inverse Heusler AlCoFe2 by DFT-r2SCAN → imaginary dielectric function ε2 (interband only) at 3 eV 15, imaginary dielectric function ε2 (interband only) at 5 eV 5.8
LaScRuGe2 (I-4m2) by DFT-r2SCAN → imaginary dielectric function ε2 (interband only) at 3 eV 17, imaginary dielectric function ε2 (interband only) at 5 eV 8.9
intermetallic Sr5Sn4 (C2/m) by DFT-r2SCAN → imaginary dielectric function ε2 (interband only) at 3 eV 12, imaginary dielectric function ε2 (interband only) at 5 eV 5.1
cobalt tantalum telluride Co2TaTe6 (C2/m) by r2SCAN+rVV10 → imaginary dielectric function ε2 (interband only) at 0.5 eV 14, imaginary dielectric function ε2 (interband only) at 0.75 eV 23, imaginary dielectric function ε2 (interband only) at 1 eV 22, imaginary dielectric function ε2 (interband only) at 1.25 eV 20, imaginary dielectric function ε2 (interband only) at 1.5 eV 22, imaginary dielectric function ε2 (interband only) at 2 eV 17